| compound | system | theory | remark | result |
|---|---|---|---|---|
| Pbcn HfO2 (110) slab in vacuum (3 cation layers) | Miller indices referred to a 4.9 × 5.7 × 5.2 Å cell, clean surface | one-shot HSE06 on r2SCAN+rVV10 orbitals and geometries | this method missed its lab check; the k-mesh can miss a band edge | E_vac − E_VBM(bulk) averaged over both surfaces 7.83 eV |
| vacuum-separated Hf0.5Zr0.5O2 (110) slab containing 8 cation planes and constructed from the non-centrosymmetric orthorhombic structure (space group Pca2_1) | bare slab strained biaxially to -1.5%, with c as the polar axis and Hf planes alternating with Zr planes | one-shot HSE06 on r2SCAN+rVV10 orbitals and geometries | this method missed its lab check; the k-mesh can miss a band edge | E_vac − E_VBM(bulk) averaged over both surfaces 6.91 eV |
| vacuum-separated ZrO2 (111) slab containing 3 cation planes and constructed from the non-centrosymmetric orthorhombic structure (space group Pca2_1) | polar axis: c, in-plane lattice: relaxed, areas: as cut, surfaces: bare, face labels: by as-cut polarization | one-shot HSE06 on r2SCAN+rVV10 orbitals and geometries | not checked against measurements; the film left that phase as it relaxed, and what it became depends on the search; the k-mesh can miss a band edge | ionization energy I at the face with positive polarization charge 8.18 eV; ionisation potential at the negatively polarised face 8.18 eV; depth of the conduction band minimum below the vacuum level of the positive polar face 2.44 eV; electron affinity E_vac − E_C on the side with negative bound polarization charge 2.44 eV; calculated E_g (counting any surface states) 5.74 eV |